Computed values

According to M08-SO, Na3YP2O8 in C2/m has a calculated band gap E_g of 9.38 eV. At the LDA level, MgScCu2 in Fm-3m, no. 225 (+1% isotropic strain within the (111) plane) shows a DOS near E_F (about ±0.2 eV) of 0.730 states/eV per atom and a mean Fermi velocity ⟨v_F⟩ of 4.675 10⁵ m/s. At the PBEsol+DMFT level, NbO in Pm-3m shows a max. long-lived d moment (PM state) of 0.130 μ_B, a largest instantaneous d-shell magnetic moment of 1.581 μ_B and a ratio of the quasiparticle effective mass to the band mass of 1.131. At the MS2 level, CdSb2 in I4122 (+1.5% biaxial strain in the (110) plane, other dimensions held) shows a DOS near E_F (about ±0.2 eV) of 0.096 states/eV per atom. According to r2SCAN, Zr3In in P6_3/mmc, no. 194 (same cell size and shape as Ti3In) has a basal-plane resistivity due to electron-phonon scattering at room temperature of 63.31 μΩ cm, a c-axis ρ_e-ph at room temperature of 28.92 μΩ cm, a λ_e-ph of 0.373 and an average distance an electron travels between collisions at room temperature of 6.418 nm. According to PET-MAD-S 1.6+D3(BJ) (machine-learned potential), PtCl3I in C2/m, no. 12 (+1.2% isotropic strain within the (001) plane) has a volume of 25.0 Å^3/atom. According to PBEsol, CuIn4AlTe8 in P-42m has a formation energy from the elements of -0.27 eV/atom. According to MACE-MPA-0 (machine-learned potential), ZrRuRh2B in P4/mmm has an elastic constant C44 of 93.46 GPa, a VRH Poisson's ratio of 0.306, a longitudinal wave speed c_L in a polycrystal of 6.162 km/s, a polycrystalline shear wave velocity of 3.255 km/s and a Θ_D (elastic) of 448.8 K.